First-principles data

A defect pair of a Sc-on-Hf substitution and a Si-on-Hf substitution (Sc_Hf–Si_Hf) in ordered Hf0.5Zr0.5O2 (space group Pc, no. 7) (polar orthorhombic phase, Hf and Zr in alternate (001) planes, charge 0, spin 1/2, about C1 symmetry, nucleus: Sc with 7 O at 2.04 to 2.80 Å, part of the defect, 2.8 Å from the atom with the most spin) was studied in DD-PBE0 on HSE06 geometries (remark: transition-metal guests' couplings missed their lab check; a lower, rearranged state exists), where its a_iso(⁴⁵Sc) equals -2.94 MHz and its anisotropic hyperfine constant b of ⁴⁵Sc (A∥ = a + 2b) equals 0.69 MHz.
Within r2SCAN ΔSCF on r2SCAN+rVV10 geometries, a C atom (in C9H15Pt; bonded to 3 H and Pt; 5.7 Å above the adsorbate-free surface's top heavy atom) of the adsorbed product of the step Pt(MeCp)Me3 → C9H15Pt* + H* (Pt(MeCp)Me3 dissociates at a C-H bond of the ring's methyl) on bare Pt(111) (coverage 0.94 per nm²) (remark: its lab check passed, but had no case like this; the program warned about the relaxation's electronic state; the product may have lower forms; a charge-transfer final state, so the main line may lie higher) is found to have an EB(C 1s) (EF = 0, calibrated to one experimental line) of 283.84 eV.
Within DFT-r2SCAN, a Cr-on-La substitution (Cr_La) in A-lanthanum(III) oxide (charge +3, atom: O with 1 Cr at 1.65 Å and 3 La at 2.76 to 3.23 Å, 1.6 Å from the defect) is found to have a net Bader charge on O in the ground state of -0.94 e and a Bader charge difference Δq of O (defective minus pristine crystal) of 0.42 e.
A defect pair of substitutional S and substitutional Se (S_Si–Se_Si) in Si (elemental silicon) (in its lowest form at each charge) was studied in DD-r2SCAN, where its (+2/+1) defect level above the top of the valence band equals 0.68 eV, its pressure coefficient of ε(+2/+1) − EV equals -8 meV/GPa and its pressure derivative of the (+2/+1) level depth below the conduction-band minimum equals -9 meV/GPa.
A Si atom (bonded to 3 O at 1.60 to 1.61 Å and 1 F at 1.60 Å; bonded to the added F; 2.6 Å into the amorphous SiO2 from the interface at the Si face (0001) of 4H-SiC) at an O vacancy with added F (charge 0; spin moment 1 μB; 1.0 Å into the amorphous SiO2 from the interface at the Si face (0001) of 4H-SiC) in a stack of SiO2 on the basal planes of 4H-SiC was studied in PBEsol ΔSCF on HSE06 geometries (remark: atoms' shifts narrowly missed their lab check; one small model of the interface; the frozen core made Si's shifts 12% too large in test molecules; includes this model's interface dipole), where its Si 2p ΔBE (initial-state part, ref. mean BE inside 4H-SiC without the defect) equals 1.42 eV and its Si 2p final-state shift with respect to the mean line in the interior of pristine 4H-SiC equals 1.40 eV.
An O atom (bonded to 2 Hf at 2.12 to 2.23 Å and 2 Zr at 2.20 to 2.33 Å; 3.2 Å from the defect's centre; 4.0 Å into the orthorhombic Hf0.5Zr0.5O2 from the electrode's outer plane that the polarization points towards) at interstitial O (1.9 Å into the orthorhombic Hf0.5Zr0.5O2 from the electrode's outer plane that the polarization points towards) in a stack of o-phase Hf0.5Zr0.5O2 with W(001) top and bottom electrodes and 6.0 added O per nm² was studied in DFT-r2SCAN (remark: one small model of the interface; the stack has a lower, rebuilt form; includes a wider rearrangement of the stack), where its ground-state net Bader charge on the oxygen atom equals -1.38 e and its electron gain on the core-hole atom in bands within about 1 eV of the Fermi level equals 0.00.
dissociation of adsorbed Si2H6 into 2 adsorbed SiH3 on Mo(321) at a Cl precoverage of 7.2 nm⁻² (1.11 nm² cell) was studied in RPBE//rev-vdW-DF2 (remark: not checked against measurements; the layer rearranges into a higher form than its reference, and a lower one may exist; an adsorbed state may be short-lived; it may split as it lands), where its reaction energy with each species adsorbed separately equals -2.76 eV.
a single interstitial Ir atom in a-LaAlO3 (charge +1, mean over cells) was studied in HSE06 on r2SCAN geometries (remark: not checked against measurements; a learned potential made the glass; an electronic state is unsure; a saddle is unconfirmed), where its activation barrier for moving 10 Å from the ground-state site equals 3.27 eV.
initially bare 4H-SiC(11-20), after adsorbing 3.7 HCl per nm² (1.07 nm² cell) was studied in r2SCAN+rVV10 (remark: from a provisional projection), where its mean ICOHP for H-C pairs where the added H binds to 1 C equals -8.02 eV and its average covalent bond order ICOBI between H and C for newly added H bonded to 1 C equals 0.87.
The band of the O-H stretch of weakly hydrogen-bonded OH bonded to Si (the higher in wavenumber of 2 such; 2 modes per cell) at the reacting site before the step O-SiMe3* + Si2Cl6 → O-Si(SiCl3)Cl2* + SiMe3Cl (earlier: SiMe3(NMe2) binds at O-H and loses NMe2 as HNMe2; SiCl3 = trichlorosilyl) on hydroxylated α-cristobalite SiO2(101) (single silanols, 4.9 OH/nm²) (1.6 nm² cell) was studied in r2SCAN+rVV10 (remark: such values missed their lab check in r2SCAN+rVV10), where its intensity-weighted average harmonic wavenumber equals 3751 1/cm and its harmonic frequency of the deuterated isotopologue (D replacing H) equals 2732 1/cm.
Within DFT-r2SCAN, a defect pair of an Al-on-Sn substitution and a N-on-O substitution (Al_Sn–N_O) in tetragonal rutile stannic oxide (charge +4, C1 symmetry, local vibrational mode: the 3rd highest of 6 found about its light atoms, mainly a stretch of O-Al) (remark: the defect has a further local mode, which wasn't calculated) is found to have a normalized kinetic energy distribution (KED) weight in the mode for a neighboring O atom 1.72 Å away from the defect's Al of 0.56, a proportion of the vibrational mode's kinetic energy localised on the aluminum of the defect of 0.29, a fractional contribution to the mode kinetic energy from an O atom in the neighbourhood of the defect of 0.07 and an angle of the mode eigenvector to the crystallographic c axis at the defect's aluminum atom of 90 degrees.
OsO4 + N2H4 → OsO3(NH2NH)(OH) (addition, gas phase) was studied in ωB97M-V//ωB97X-D3(BJ), where its quantum tunnelling correction factor at 100 °C from the Eckart model for the highest transition state equals 2.9, its quantum tunnelling correction factor at 200 °C from the Eckart model for the highest transition state equals 1.9, its quantum tunnelling correction factor at 300 °C from the Eckart model for the highest transition state equals 1.5 and its quantum tunnelling correction factor at 400 °C from the Eckart model for the highest transition state equals 1.4.
A defect pair of a F-on-O substitution and an O vacancy (F_O–V_O) in cubic scandium(III) oxide (in the lowest form on its migration path) was studied in DFT-HSE06 (remark: a rival form or path lies close; not checked against measurements), where its lowest principal value of the defect elastic dipole, q = +1, Fermi energy at the valence-band maximum (expansion positive) equals -0.7 eV, its elastic dipole P_mid (intermediate eigenvalue, positive for outward expansion of the crystal), charge +1, EF = VBM equals 1.2 eV and its highest principal component of the elastic dipole tensor, P_max (charge state +1, Fermi level at the valence band maximum, positive for expansion of the host) equals 2.2 eV.
Within HSE06 ΔSCF on r2SCAN+rVV10 geometries, an O atom (bonded to C; O-C 1.14 Å; one of 2 alike) of intact adsorbed W(CO)6 on bare GaN(10-10) (coverage 1.01 per nm²) (remark: its lab check passed, but had no case like this; at best metastable, as a reacted form is lower; less sure, as electrons probably drifted into a level that the hole pulls down) is found to have a BE(O 1s) relative to E_vac of the surface prior to adsorption (single-line experimental calibration) of 539.35 eV.
Within PBEsol on r2SCAN geometries, K on Ru's site in amorphous Ru72B28 (mean over sites) (remark: not checked against measurements; a learned potential made the glass) is found to have an E_sub with μ_K and μ_Ru set to the bulk elements of 4.80 eV.
A Ga atom (bonded to 4 O; 3.20 Å from the defect) at interstitial H (charge -1; as a hydroxyl; nearest metals Ga at 2.6 Å, Ga at 2.6 Å, Ga at 2.8 Å, Ga at 2.8 Å and In at 3.0 Å) in In-Ga-O in the amorphous phase (In:Ga at. ratio 1:5) was studied in LAK on r2SCAN geometries (remark: such values missed their lab check; a learned potential made the glass; the structure isn't a minimum in HSE06; metals trap two of the electrons, and in HSE06 such forms are almost never as stable as charge +1; includes a lasting rearrangement of the glass), where its NQCC C_Q for Ga-71 equals -16.7 MHz.